Computed values

Calculations on RbC4N5 (space group #14) with r2SCAN yield a conduction-band effective mass of 8.40 m₀.

Calculations on Ba3BiO3Cl3 (space group #62) with r2SCAN+rVV10 yield a conduction-band effective mass of 6.50 m₀.

With r2SCAN+rVV10, we obtain for AuAsS4 (space group #2) a conduction-band effective mass of 1.00 m₀.

With r2SCAN+rVV10, we obtain for Ba3As2S8 (space group #164) a conduction-band effective mass of 0.41 m₀.

Calculations on Ag2ZrSeS2 (space group #12) with r2SCAN yield a conduction-band effective mass of 1.80 m₀.

With r2SCAN, we obtain for Ra3CaAm2O9 (space group #164) a conduction-band effective mass of 25.00 m₀.

Calculations on C4H6ClLiN2 (space group Pca21) with r2SCAN+rVV10 yield a conduction-band effective mass of 4.50 m₀.

Calculations on C24H20FeN10O2 (space group #2) with r2SCAN+rVV10 yield a conduction-band effective mass of 11.00 m₀.

With r2SCAN+rVV10, we obtain for RbZnInBr4 (space group #11) a conduction-band effective mass of 0.68 m₀.

Calculations on K2In2B2P4O16(OH)2 (space group #2) with r2SCAN yield a conduction-band effective mass of 0.62 m₀.

Calculations on MgCoGeO4 (space group #74) with r2SCAN+U yield a conduction-band effective mass of 0.38 m₀.

In experiments on SnO2 (P42/mnm), the electron mass is 0.3 m_e (density-of-states). With r2SCAN, we obtain for SnO2 (tin dioxide) (space group #87) a conduction-band effective mass of 0.32 m₀.

Calculations on CuSe2Br (space group #14) with r2SCAN+rVV10 yield a conduction-band effective mass of 1.10 m₀.

With r2SCAN+rVV10, we obtain for BiIn3S4 (space group Cc) a conduction-band effective mass of 0.25 m₀.

Calculations on TlSnSbO6 (space group #102) with r2SCAN yield a conduction-band effective mass of 0.17 m₀.

With r2SCAN+rVV10, we obtain for C12H10Eu2O16 (space group #2) a conduction-band effective mass of 42.00 m₀.

Calculations on TlLa2AgS4 (space group #63) with r2SCAN+rVV10 yield a conduction-band effective mass of 0.97 m₀.

Calculations on RbCuVTe3 (space group #11) with r2SCAN+rVV10 yield a conduction-band effective mass of 2.00 m₀.

Calculations on KAgMnI4 (space group #82) with r2SCAN+U+rVV10 yield a conduction-band effective mass of 0.64 m₀.

Calculations on Ca2ZnHfS5 (space group #36) with r2SCAN yield a conduction-band effective mass of 0.53 m₀.

Calculations on cubic silicon pyrophosphate (space group #205) with r2SCAN yield a conduction-band effective mass of 0.53 m₀.

With r2SCAN+rVV10, we obtain for BaSrZnSe3 (space group #62) a conduction-band effective mass of 0.41 m₀.

Calculations on AgGa2VO6 (space group C2/c) with r2SCAN yield a conduction-band effective mass of 2.90 m₀.

With r2SCAN, we obtain for Ag2TiI6O18 (space group #148) a conduction-band effective mass of 2.30 m₀.

With r2SCAN, we obtain for Y(OH)2F (space group P21/m) a conduction-band effective mass of 0.69 m₀.

Calculations on Dy2O2(CN2) (space group P-3m1) with r2SCAN yield a conduction-band effective mass of 0.74 m₀.

Calculations on Na4Li2SnO5 (space group I4mm) with r2SCAN yield a conduction-band effective mass of 0.45 m₀.

With r2SCAN, we obtain for Cm2O2(CN2) (space group #164) a conduction-band effective mass of 1.70 m₀.

With r2SCAN+rVV10, we obtain for GePSe (space group #52) a conduction-band effective mass of 0.88 m₀.

With r2SCAN+rVV10, we obtain for Zn3In2S6 (space group P3m1) a conduction-band effective mass of 0.20 m₀.

Calculations on RbBi (space group #14) with r2SCAN+rVV10 yield a conduction-band effective mass of 0.76 m₀.

Calculations on BaSr2Eu2Cl10 (space group #139) with r2SCAN+rVV10 yield a conduction-band effective mass of 1.20 m₀.